Task: estimate the hybrid DFT (HSE06) result for Bi-site Pb (Pb(Bi)) in BiSc4Te3 (space group I4/mmm, no. 139) (1 in 4).
Answer: energy of substitution 0.33 eV

Task: estimate the SG4 result for Ga-site Cd (Cd(Ga)) (site 1 of 2) in Al6Ga3Ag2 (space group R-3m, no. 166) (1 in 12).
Answer: average DOS within approximately ±0.4 eV of the Fermi level 0.351 states/eV per atom

Task: estimate the r2SCAN+rVV10 result for neutral antisite Sn on the Sc sublattice (Sn(Sc)) in SnNiSc (space group P-62m, no. 189) (27-atom cell).
Answer: average DOS within approximately ±0.4 eV of the Fermi level 0.369 states/eV per atom

Q: What does SevenNet-l3i5 (machine-learned potential) give for a neutral Ca vacancy in Ca2Pd3AgSb4 (space group P-4m2) (30-atom cell, from the pure elements)?
A: The E_form is 2.74 eV.

Q: What does BLYP give for MnRh2Sb (space group I4/mmm)?
A: The average DOS within approximately ±0.2 eV of the Fermi level is 0.395 states/eV per atom, the avg. Fermi velocity v_F is 5.087 10⁵ m/s, the spin polarization near the Fermi level is -1.40 % and the maximum local spin moment is 3.605 Bohr magnetons.

Task: estimate the rVV10 result for a sheet of SnS (space group Cmc21) (2 layers).
Answer: ionisation energy 4.72 eV
Experiment gives SnS (Pnma) an ionisation energy of 4.71 eV (single crystal, 300 K, XPS).

Task: estimate the HSEsol result for Ta3MoVSe10 (space group R3m).
Answer: maximum local spin moment 1.303 Bohr magnetons

Task: estimate the r2SCAN+rVV10 result for the neutral Mo vacancy (V(Mo)) (site 4 of 4) in Mo4S7Te (space group Cm, no. 8) (24-atom cell).
Answer: theoretical E_LUMO − E_HOMO 0.072 eV

Q: What does DFT (PBEsol) give for neutral antisite Sb on the Al sublattice (Sb(Al)) in AlGa4Sb5 (space group I-4m2, no. 119) (50-atom cell, from the pure elements) (remark: doubtful)?
A: The E_form is 1.57 eV.

Q: What does r2SCAN+D3(BJ)-ATM give for a neutral osmium antisite on the iodine site (site 4 of 5) in La6OsI10 (space group P-1) (34-atom simulation cell)?
A: The net μ_spin per cell is 1 Bohr magnetons and the maximum local spin moment is 0.072 Bohr magnetons.

Task: estimate the optB88-vdW result for the (11-20) surface plane of Al7Ag2 (space group P-31m, no. 162) (5.1 Å film) (remark: doubtful: it includes the strain energy of another functional's geometry).
Answer: surface energy per unit area 0.91 J/m^2

Task: estimate the hybrid DFT (HSE06) result for the neutral Te vacancy (V(Te)) (site 2 of 2) in MoWS2SeTe (space group P3m1, no. 156) (36-atom cell).
Answer: theoretical largest gap near E_F 0.218 eV and theoretical E_LUMO − E_HOMO 0.218 eV

Task: estimate the DFT (r2SCAN) result for Ga5PAs2Sb2 (space group Cm).
Answer: a-axis lattice constant 21.34 Å, unit cell dimension b 4.108 Å, lattice constant c 5.806 Å, density 5.242 g/cm^3, nearest-neighbor distance averaged over all atoms 2.464 Å and angle between the a and c axes of the conventional cell 105.8 deg

Q: What does DFT (r2SCAN) give for Si-site In (In(Si)) in Ga3Pt4Y2Si (space group P-4m2, no. 115) (1 in 4)?
A: The a-axis lattice constant is 4.150 Å, the lattice constant c is 10.58 Å, the average distance from the dopant site to its 4 nearest neighbors is 2.675 Å and the volumetric strain based on volume per atom is 1.338 %.

Task: estimate the hybrid DFT (HSE06) result for MnLiF4 (space group P21/c, no. 14).
Answer: theoretical band gap 3.95 eV

Task: estimate the GW (G0W0 from r2SCAN) result for S-site P (P(S)) (site 2 of 3) in indium sulfide (space group Pbam, no. 55) (1 in 24).
Answer: theoretical largest gap near E_F 1.240 eV and theoretical E_LUMO − E_HOMO 1.240 eV
Experimentally, undoped In2S3 (I41/amd) has a band gap of 2.1 eV.